Calculated properties

Compound	Symmetry	Functional	Volume [A^3/atom]
Ag2PdCa	Cmcm, #63	DFT (r2SCAN)	20